Computed values

crystal  space group  system  theory  remark  result
hafnium oxide  Pca21  La–Ta defect pair (La_Hf–Ta_Hf), charge -1, spin 1/2, about C1 symmetry, nucleus: Hf with 7 O at 2.04 to 2.24 Å, 3.51 Å from the atom with the most spin  DD-PBE0 on HSE06 geometries  the electron may be partly the host's own  Voronoi spin population of the atom 0.004 electrons
4H-silicon carbide  -  Cl–Ga defect pair (Cl_C–Ga_Si), 4H polytype, charge +1, spin 1/2, on the hexagonal site of C and the hexagonal site of Si, about Cs symmetry, nucleus: Si with 4 C at 1.88 to 1.90 Å and 1 Si at 2.63 Å, 2.63 Å from the atom with the most spin, mean of 2 alike  r2SCAN on HSE06 geometries  -  Voronoi spin population of the atom 0.050 electrons
monoclinic zirconia  -  Al–La defect pair (Al_Zr–La_Zr), charge -1, spin 1/2, about C1 symmetry, nucleus: La with 7 O at 2.24 to 2.52 Å, part of the defect, 2.5 Å from the atom with the most spin  r2SCAN on HSE06 geometries  this charge is never the stable one  Voronoi spin population of the atom 0.014 electrons
silicon  -  Se–Te defect pair (Se_Si–Te_Si), charge +1, spin 1/2, about C3v symmetry, nucleus: Si with 4 Si at 2.35 to 2.36 Å, 3.68 Å from the atom with the most spin, mean of 6 alike  HSE06  probably depends on the cell's size; sensitive to the k-mesh  Voronoi spin population of the atom 0.012 electrons; l = 0 projected spin population in the atom's PAW sphere 0.002 electrons; spin-up minus spin-down p occupation in the atom's PAW sphere 0.001 electrons; d contribution to the site's PAW-sphere spin magnetisation 0.001 electrons
C  Fd-3m  Be on C's site next to Mg on C's site, charge +1, spin 1/2, about Cs symmetry, nucleus: C with 4 C at 1.48 to 1.55 Å, 1.48 Å from the atom with the most spin, mean of 2 alike  r2SCAN on HSE06 geometries  -  Voronoi spin population of the atom -0.002 electrons
α-quartz silica  P3221  S–vacancy defect pair (S_O–V_Si), charge +1, spin 1/2, about C1 symmetry, nucleus: Si with 4 O at 1.59 to 1.66 Å, 2.91 Å from the atom with the most spin  PBEsol on HSE06 geometries  this charge is never the stable one  Voronoi spin population of the atom 0.003 electrons
zircon-type hafnium silicate  -  P–vacancy defect pair (P_Si–V_Si), charge 0, spin 1/2, about C1 symmetry, nucleus: P with 4 O at 1.54 to 1.55 Å, part of the defect, 4.4 Å from the atom with the most spin  r2SCAN on HSE06 geometries  -  Voronoi spin population of the atom 0.000 electrons
HfZrO4  Pc  Ti on Hf's site next to interstitial H, polar orthorhombic phase, Hf and Zr in alternate (001) planes, charge -3, spin 1, about C1 symmetry, nucleus: Zr with 7 O at 2.07 to 2.34 Å, 3.4 Å from the atom with the most spin  HSE06  -  Voronoi spin population of the atom 0.015 electrons; l = 0 projected spin population in the atom's PAW sphere 0.002 electrons; d contribution to the site's PAW-sphere spin magnetisation 0.011 electrons